Calculated properties

crystal; symmetry; theory; remark; average nearest-neighbor distance at the 12-coordinate Fe site [Å]
Pd₃Fe₇; C2/m; PBEsol; -; 2.607
FeAu₃Cu; C2/c; PBEsol; -; 2.771
IrFe₅; C2/m; PBEsol; -; 2.463
Co3FeNi4; Cm; PBEsol; -; 2.460
Co₄Pd₃Fe₂; C2/m; PBEsol; -; 2.565
FePt5; C2/m; PBEsol; doubtful: the run may have ended in a false, metastable or unconverged electronic or spin state; 2.679
MnCoFe₂Ni₂; P2/m; PBEsol; -; 2.458